DFT results

derived from a search for surface states (r²SCAN) predicts that zinc-blende BAs has a bulk bandgap retention at the surface with a semilocal functional of 35 %. derived from a search for surface states (r²SCAN+rVV10) gives defect chalcopyrite CdAl₂Te₄ (remark: may differ on a face or cut of like energy) a bulk bandgap retention at the surface with a semilocal functional of 71 %. derived from a search for surface states (r²SCAN+rVV10) gives orthorhombic InSbTe in #62 a bulk bandgap retention at the surface with a semilocal functional of 100 %. derived from a search for surface states (r²SCAN) predicts that cristobalite-type BPO₄ has a bulk bandgap retention at the surface with a semilocal functional of 81 %.